Simulation summary

α-Al2O3 [R-3c], Al-site Ca complexed with Al-site Ca (Ca_Al–Ca_Al), charge -1, spin 1/2, about C1 symmetry, nucleus: Ca with 6 O at 2.08 to 2.34 Å, part of the defect, 2.12 Å from the atom with the most spin by DD-PBE0 on HSE06 geometries (remark: the isotropic part lacks core polarization) => isotropic ⁴³Ca hyperfine coupling a -14.1 MHz, anisotropic ⁴³Ca hyperfine constant b (A∥ = a + 2b) -4.15 MHz